Calculated properties

* rhombohedral BaHgO2 (R-3m), (11-20) face, 6.3 Å slab: PBE EA 2.1 eV
* rutile TiO2 (P4_2/mnm), (1 0 0) face, 9.2 Å slab: PW91 EA 5.4 eV [measured: TiO2 (rutile, P42/mnm): electron affinity = 3.9 eV (approximate)]
* MoSeTe, 2D sheet: PBEsol (remark: doubtful) EA 4.8 eV
* rhombohedral Sb2SeTe2 (R3m), 2D sheet, 2-layer slab: PBE0@PBE (remark: doubtful) EA 3.7 eV